Formula	Space group	Theory	Result
Ba2CaCl6	Immm	r2SCAN+rVV10	quadrupole coupling size (Ca) 0.576 MHz; highest NQR line (Ca) 0.119 MHz
Rb3AcPu2S6	C2/m	r2SCAN+rVV10 shifted to the HSE06 gap	refractive index at long wavelengths 2.08; electronic permittivity 4.33; refractive index at 589 nm 2.17; birefringence at long wavelengths 0.156; birefringence at 589 nm 0.214; onset of direct absorption at 1 per μm 2.72 eV
Ta12O29(AsO4)	C2	HSE06	calculated gap of one spin 4.24 eV
Ta2Co3P	P63/mmc	r2SCAN	unscreened plasma energy of free electrons 3.03 eV; least unscreened plasma energy over polarisations 2.46 eV; lowest plasmon 22.93 eV; plasmonic quality −ε1/ε2 at 633 nm 0.15; sunlight absorbed by an opaque piece 40 %; daylight through a 10 nm film 23 %
Tl3Tm2ScS6	C2/m	r2SCAN	electron density of states mass 1.5 m_e; effective density of conduction states at 300 K 4.8e+19 per cm³; distance to the next conduction band 0.30 eV; hole mass 0.37 m_e; hole density of states mass 0.45 m_e; effective density of valence states at 300 K 7.6e+18 per cm³
LaRuGe2	P21/m	r2SCAN	bulk modulus 110 GPa
LiAu2F8	C2/m	HSE06	calculated least direct gap 1.01 eV; calculated band gap with spin-orbit coupling 0.97 eV
Bi2Po2Se	R-3m	r2SCAN+rVV10	volume 34.1 Å³ per atom
Sr2CuSn3	Fmmm	r2SCAN	plasma frequency 1.75 eV; rms Fermi velocity 4.33 ×10⁵ m/s; resistivity times mean free path 73.0 ×10⁻¹⁶ Ω m²; lowest plasma frequency 1.33 eV; highest plasma frequency 1.92 eV; resistivity times mean free path along best axis 58.0 ×10⁻¹⁶ Ω m²
K2AuAlCl6	C2	r2SCAN+rVV10	nearest neighbours (Al–Cl) 2.15 Å; nearest neighbours (Au–Cl) 2.27 Å; nearest neighbours (K–Cl) 3.08 Å
CsBBr3	Pnnm	r2SCAN+rVV10	distance to the next valence band 0.00 eV
Y2AgAuS4	P-6m2	r2SCAN+rVV10	electron effective mass 0.68 electron masses